First-principles data

At the r2SCAN+rVV10 level, antipolar o-HfO2 (Pbca) with 18.8% Yb cation substitution compensated by 4.69% vacancies on the O sublattice (fully relaxed, single Hf26Yb6O61 SQS) (remark: the antipolar phase is strongly distorted) shows a volume per cation of 33.60 Å^3. According to GGA-PBEsol, Si solute at the Σ7(0001) twist GB in hcp Ru (0.75 solute atoms/nm²) (remark: the same calculation in r2SCAN missed its lab check) has a most negative segregation energy among the sites, from the most stable site in bulk Ru (negative = attractive) of -0.64 eV. At the harmonic transition-state theory on rev-vdW-DF2 level, the reaction Al(C2H5)(Cp)* → Al(C2H5)* + (Cp)* on Al-terminated θ-CuAl2(001) (remark: this method missed its lab check on barriers; a bond is so stretched that an adsorbate may be little more than its pieces; the saddle has no imaginary mode on a rigid slab) shows a log10 k_fwd (s⁻¹) at 200 °C of 12.1, a log10 k_fwd (s⁻¹) at 300 °C of 12.2 and a log10 k_fwd (s⁻¹) at 400 °C of 12.2. At the r2SCAN-D4//ωB97X-D3(BJ) level, the gas-phase dissociative electron attachment e⁻ + Si(OMe)3(OPh) → Si(OMe)2(OPh)⁻ + OCH3 (remark: not checked against measurements) shows a thermochemical onset at 0 K of 3.29 eV. At the r²SCAN level, H trapped at a vacancy of Zr in ZrC (Fm-3m, cubic) (H with 5 Zr in its coordination shell, host C pushed out of the lattice sites) shows a ħω_min of the three H normal modes (frozen host) of 84 meV, an intermediate ħω of the three localized H modes in a rigid host lattice of 87 meV and a highest of the three localised-mode energies of hydrogen (frozen host) of 136 meV. According to HSE06 on r2SCAN geometries, an O atom (bonded to 2 In and 2 Zn; 2.88 Å from the defect) at interstitial H (charge +1; as a hydroxyl; nearest metals Zn at 2.3 Å, Zn at 2.4 Å, Zn at 2.4 Å, In at 2.5 Å and Zn at 2.6 Å) in In-Ga-Zn oxide (amorphous, 1:1:4 metal atomic ratio) (remark: such values missed their lab check; a learned potential made the glass; includes a lasting rearrangement of the glass) has a ¹⁷O quadrupolar coupling constant C_Q of 3.07 MHz. According to r2SCAN+rVV10, a Ga atom (in C2H6Ga; bonded to 2 C, and to 2 O of the surface) of reacted GaMe3 (split into C2H6Ga (on O) and CH3 (on Ga)) on OH-terminated amorphous InGaZnO4 (6.9 OH nm⁻²) (surface coverage 0.86 nm⁻²) (remark: one small patch, and a learned potential made the glass; the surface is metastable, as it has a lower form; other products may be lower) has a d_Ga-C of 1.96 Å, a minimum Ga–O bond distance to the substrate of 1.90 Å, a longest adsorbate–surface Ga–O bond of 2.03 Å and a height relative to the topmost heavy atom of the surface before adsorption of 0.7 Å. According to scalar-relativistic ωB97M-V, a two-atom system of uncharged Ti and Te in free space (lowest state found, head-on (180° c.m. scattering), c.m. energies) (remark: not checked against measurements) has an apsis of the collision at 1 eV of 1.924 Å, an apsis of the collision at 3 eV of 1.845 Å, an apsis of the collision at 10 eV of 1.673 Å, an apsis of the collision at 30 eV of 1.438 Å, an apsis of the collision at 100 eV of 1.140 Å and an apsis of the collision at 300 eV of 0.863 Å. According to B3LYP-D4/C-PCM, the breaking of the V-O bond in a cluster model of V2O5, VO(OH)2-OVO(OH)2, on reaction with H3PO4 in the aqueous phase (3 additional explicit waters, etchant concentration 1 mol/L, via initial coordination of the entering group to the metal) (remark: this method missed its lab check; the metal has fewer neighbors than in many solids, so may react far more easily than its film; the metal may hold too few waters; ωB97M-V's barriers on metals are below measured ones; forms with a further bridge, which can be much lower, were left out) has an increase in Gibbs energy at 25 °C across the pair of points setting the barrier in ωB97M-V of 35.7 kJ/mol. At the scalar-relativistic CCSD(T) level, a two-atom system of uncharged Cu and Ag in free space (lowest state found, classical two-body scattering using the repulsive portion of V(R), COM collision energy) (remark: not checked against measurements) shows a momentum transfer cross-section σ_mt at a collision energy of 100 eV of 4.26 Å². According to HSE, a near-interface O vacancy with added NH, for a-SiO2 on a-InGaZnO4 (distance from interface 1 into the amorphous InGaZnO4: 1.3 Å) (remark: one site in one model; a lower structure may be missing; not checked against measurements) has an E_pass (N2 and H2 molecular references, < 0 if exothermic) at E_F = E_midgap of amorphous InGaZnO4 of 1.50 eV and a passivation energy, NH3 in and H2 out, exothermic < 0, Fermi level at amorphous InGaZnO4 mid-gap of 2.61 eV. According to PBEsol + Boltzmann transport with a constant mean free path, Heusler YPd2Pb (r2SCAN lattice parameters and atomic positions) (remark: the same calculation in r2SCAN missed its lab check; the lattice has imaginary phonons at 295 K in one or more functionals) has a normal Hall coefficient at 295 K (low field, negative for n-type conduction) of 2.48 ×10⁻¹⁰ m³/C. At the transition-state theory on optB88-vdW//r2SCAN+rVV10 level, the reaction HfCl4 → HfCl3* + Cl* at a full inhibitor layer of 1,2,4-triazole (bound by triazole → C2H3N3*; 2.7 per nm²) on clean tungsten (110) surface (supercell area 1.48 nm², p_gas = 10 Pa) (remark: not checked against measurements; the product can fall back, so it assumes a further step that takes 1 s; with estimated vibrations) shows a log10(net TOF / s⁻¹) at 150 °C, without competing reactions of 3.7, a log10(net TOF / s⁻¹) at 250 °C, without competing reactions of 3.1 and a log10(net TOF / s⁻¹) at 350 °C, without competing reactions of 1.8. At the optB88-vdW//rev-vdW-DF2 level, CH3C(a) → CH3(a) + C(a) on the Si-terminated (111) face of the C54 polymorph of TiSi2 (remark: not checked against measurements; the surface itself rearranges) shows a reaction energy at infinite separation of the adsorbed species of -0.10 eV. At the BEEF-vdW on rev-vdW-DF2 geometries level, an ordered monolayer of the amine C18H39N (R-NH2 → RNH2*, R = octadecyl) on α-Al2O3 (surface orientation (0001), no adsorbates) (5.11 molecules/nm², 1 per cell) (remark: not checked against measurements) shows a SAM formation energy per molecule vs the unfunctionalized surface and gas-phase precursor (negative if exothermic) of -2.13 eV. According to r2SCAN+rVV10, a bilayer of WSSe (S-W-Se from the bottom) on MoSe2 with its upper layer shifted 1/6 of the cell's long diagonal from AbA AbA stacking (sites lettered from the bottom, anions in capitals, strained to a common lattice, AbA BcB is at 1/3) (remark: not checked against measurements) has a ΔE relative to AbA BcB stacking of 46.80 meV per unit cell, an interlayer distance between facing atomic planes of 3.528 Å and a potential step (top vacuum minus bottom vacuum) of 663.7 mV. At the r2SCAN+rVV10 level, an antiparallel WS2-on-MoS2 heterobilayer with AbA CbC stacking (notation starts at the bottom, capitals mark anions, common in-plane lattice imposed, charge added by symmetric dual gating, carriers thermalized at 300 K, structure kept fixed) (remark: not checked against measurements) shows a carrier density in layer 1 from the bottom normalized to the total of 0.3×10¹³ electrons/cm² of 1, a carrier density in layer 2 from the bottom normalized to the total of 0.3×10¹³ electrons/cm² of 0.00, a carrier density in layer 1 from the bottom normalized to the total of 1×10¹³ electrons/cm² of 1, a carrier density in layer 2 from the bottom normalized to the total of 1×10¹³ electrons/cm² of 0.00, a carrier density in layer 1 from the bottom normalized to the total of 3×10¹³ electrons/cm² of 0.93 and a carrier density in layer 2 from the bottom normalized to the total of 3×10¹³ electrons/cm² of 0.07. According to r2SCAN+rVV10, Pca21-phase ZrO2 in which Ce fills adjacent cation planes normal to a in turn, on 12.5% of the cation sites (homogeneous switching via polar/spacer layer exchange, stress-free Zr28Ce4O64 cell) has an average volume per cation in the transition-state structure of 34.84 Å^3 and a calculated bandgap energy (at the transition state) of 2.48 eV. At the r2SCAN+rVV10 level, a free-standing (001) film of 2 cation layers cut from polar orthorhombic (Pca21) ZrO2 (polar axis c, with 2 H2O taken up on each face per 27 Å² cell, faces named by its polarization as cut) (remark: this method missed its lab check; the film left that phase as it relaxed, and what it became depends on the search; rough, as the bare film leaves this phase) shows a total-energy change on adsorption per H2O added to the pristine slab (negative if stabilizing) of -1.467 eV. According to r2SCAN ΔSCF on r2SCAN+rVV10 geometries, an N atom (in C6H16MoN3; bonded to H and Mo; accepting an H bond from O) of the adsorbed product of the step O-Mo(NtBu)2(NMe2)* → O-Mo(NtBu)(NMe2)(NH)* + Me2C=CH2 (earlier: Mo(NtBu)2(NMe2)2 binds at O-H and loses NMe2 as HNMe2) on hydroxylated α-cristobalite SiO2(101) (single silanols, 4.9 OH/nm²) (surface coverage 0.61 nm⁻²) (remark: its lab check passed, but had no case like this; the product may have lower forms) has a binding energy E_b of the nitrogen 1s level with respect to the vacuum level of the surface without adsorbates (calibrated to one measured line) of 402.86 eV. At the harmonic transition-state theory on rev-vdW-DF2 level, the splitting of SiH3SiH2SiH2* into SiH3SiH2* and SiH2* on the tetragonal WSi2(112) surface with silicon as the outermost layer (remark: this method missed its lab check on barriers) shows a log10 k_fwd (s⁻¹) at 200 °C of 5.7, a log10 k_fwd (s⁻¹) at 300 °C of 6.9, a log10 k_fwd (s⁻¹) at 400 °C of 7.8 and a log10 of the reverse rate constant in s⁻¹ at 300 °C, per site at unit coverages of 2.0. At the r2SCAN-D4/SMD//B3LYP-D4 level, F⁻-induced Si–O bond scission in the SiO2 model cluster Si(OSiH3)2(OH)-OH in water (with 3 extra explicit water molecules and 1 M etchant, via an associative route) (remark: this method missed its lab check) shows a Gibbs free energy barrier at 25 °C (largest rise from the reactants or any preceding minimum) of 76.3 kJ/mol and a common logarithm of the transition-state theory (TST) rate per bond per second in 1 molar etchant at 25 °C of -0.6. At the LAK with a full core hole on r2SCAN geometries level, an O atom (neighbours In at 2.05 Å (which has 6 O), In at 2.10 Å (5 O), In at 2.19 Å (6 O), In at 2.28 Å (5 O)) in In-Ga-Zn oxide (amorphous, 1:2:1 metal atomic ratio) (melt-quench model no. 3, without defects, 1 eV smearing, energy calibration from the experimental ZnO peak position) (remark: not checked against measurements; a learned potential made the glass) shows an oxygen K-edge photoabsorption cross section at peak 1 of 3 of 1.16 Mb, an absolute height of the 2nd of 3 peaks in the oxygen K-edge absorption spectrum of 0.66 Mb and a maximum cross-section of the 3rd of 3 peaks in the O K-edge absorption spectrum of 0.70 Mb. At the LAK level, BaPt2Ga2 (P2_1/c, monoclinic) (crystal structure from r²SCAN, cell edges b, c, a in order of increasing length) shows a ρ·λ (constant-MFP model, with ρ taken as 3/Tr σ) of 32.5 ×10⁻¹⁶ Ω m². At the ωB97X-D3(BJ) level, gaseous ZnEt(OEt)⁻ (doublet, anion of: ethoxo(ethyl)zinc) (remark: the ion is at best metastable) shows a Zn–C distance (center to ligand) of 2.036 Å, a Zn–O interatomic distance of 1.906 Å and an angle subtended at Zn by C and O of 121 °. At the LAK on r2SCAN geometries level, an In atom (bonded to 5 O at 2.07 to 2.25 Å) in In-Zn-O in the amorphous phase (In:Zn at. ratio 1:1) (sample 4, generated by quenching, no defect introduced) (remark: such values missed their lab check, which had only other elements; a learned potential made the glass) shows an indium-115 quadrupolar coupling C_Q of 178 MHz. At the LDA level, aluminum- and germanium-doped Pca2_1 Hf0.5Zr0.5O2 with the two dopants on 6.25% and 3.12% of the cation sites respectively and 1.56% of the O sites vacant for charge compensation (fully relaxed, single Zr15Hf14Al2GeO63 SQS) (remark: not checked against measurements; uncertain, as one strain is very soft) shows an arithmetic mean of the Voigt and Reuss bulk moduli of 218 GPa and a shear modulus (Voigt–Reuss–Hill average) of 92 GPa. According to LDA on r2SCAN+rVV10 geometries, a T-phase (P42/nmc) HfO2 (101) film with 6 layers of metal ions and vacuum on both sides (indexed on a 3.6 × 3.6 × 5.2 Å cell, bare, doped with 1 N for O and 1 F for O per 45 Å² cell, dopants in the second cation layer) (remark: the same calculation in r2SCAN+rVV10 missed its lab check; includes the doped film's leaving its phase; the doped film is only metastable with the dopants in the middle) has an energy of segregation from the center of the slab (negative if exothermic) of -0.831 eV per N. At the HSE level, an O vacancy with added 2 H near the interface of monoclinic HfO2(001) on amorphous SiO2 (0.5 Å into the monoclinic HfO2 from interface 2) (remark: one site in one model; a metastable level; a nearby site is lower; a lower state of another sort isn't counted; this method missed its lab check) shows an ε(+2/+1) − E_VBM (monoclinic HfO2) of 4.21 eV. According to rev-vdW-DF2//r2SCAN+rVV10, bis(tert-butylimido)bis(dimethylamido)molybdenum adsorbed on a full inhibitor layer of trimethoxy(propyl)silane (bound by Si(nPr)(OMe)3 → SiC5H13O2* + CH2O* + ½ H2; 2.0 per nm²) on clean molybdenum (110) surface (slab cell with a surface area of 1.54 nm²) (remark: not checked against measurements) has an adsorption energy of the intact molecule, negative when bound of -0.77 eV. At the harmonic transition-state theory on r2SCAN+rVV10//rev-vdW-DF2 level, the reaction CH2CH* → C2H2* + H* on Ni/Si-terminated NiSi(111) (remark: the same calculation in rev-vdW-DF2 missed its lab check on barriers) shows a log10 k_fwd (s⁻¹) at 200 °C of -0.2, a log10 k_fwd (s⁻¹) at 300 °C of 2.2, a log10 k_fwd (s⁻¹) at 400 °C of 3.8 and a log10 of the reverse rate constant in s⁻¹ at 300 °C, per site at unit coverages of 2.5. According to ωB97M-V without VV10//ωB97X-D3(BJ), gaseous Al(iBu)Cl2 (name: dichloro(isobutyl)aluminium) has a magnitude of the dipole moment of 2.59 D.